* Zr3C2 [C2/c]: DFT-r2SCAN crystallographic density Dx 6.28 g/cm^3, energy relative to the most stable decomposition products -14 meV atom⁻¹, cohesive energy 7.34 eV/atom, total density of states (TDOS) at EF 0.37 per eV per atom
* BaCrS2 [P4/nmm]: r²SCAN+rVV10 average volume per atom 23.9 Å3/atom
* CsBaSn4 [F-43m]: DFT-r2SCAN crystallographic density Dx 6.19 g/cm^3, energy relative to the most stable decomposition products 147 meV atom⁻¹, cohesive energy 2.98 eV/atom, total density of states (TDOS) at EF 0.51 per eV per atom
* Y5In3 [P63/mcm]: DFT-r2SCAN crystallographic density Dx 5.56 g/cm^3, energy relative to the most stable decomposition products 21 meV atom⁻¹, cohesive energy 4.01 eV/atom, total density of states (TDOS) at EF 1.19 per eV per atom